Calculated properties

MgCd3SeTe3 (space group No. 156) / PET-OMAD-S+D3(BJ) (machine-learned potential) / frequency of the lowest Γ-point optical mode (negative values denote imaginary frequencies) 21.53 1/cm / lattice thermal conductivity at 300 K, averaged over x, y and z 2.778 W m-1 K-1 / κ_L perpendicular to c at 300 K 3.001 W m-1 K-1 / lattice thermal conductivity parallel to c (300 K) 2.331 W m-1 K-1 / isotopically pure lattice thermal conductivity κ_pure at 300 K, averaged over x, y and z 2.816 W m-1 K-1